Formula & Space group & System & Theory & Result \\
\hline
Mg2GeO4 & Imma & +2% uniaxial strain along [001], other dimensions held & PET-OMat-S (machine-learned potential) & lowest zone-center optical phonon frequency (negative if imaginary) 155.9 1/cm \\
LiZnSBr & P3m1 & - & PET-OMat-S (machine-learned potential) & lowest zone-center optical phonon frequency (negative if imaginary) 52.24 1/cm; mean phonon thermal conductivity κ$_{ph}$ at a temperature of 300 K 7.561 W/(m·K); κ$_L$ (⊥ c, 300 K) 8.844 W/(m·K); c-axis phonon thermal conductivity κ$_{ph}$ at T = 300 K 4.995 W/(m·K); Tr(κ$_L$)/3 at 300 K with zero isotopic mass variance 7.785 W/(m·K) \\
tetragonal Ag$_2$HfZn$_3$ & P4/mmm & - & PBEsol & lowest zone-center optical phonon frequency (negative if imaginary) 77.12 1/cm \\
tetragonal Sn$_8$PbSi & I$\bar{4}$ & - & r2SCAN & lowest zone-center optical phonon frequency (negative if imaginary) 46.44 1/cm \\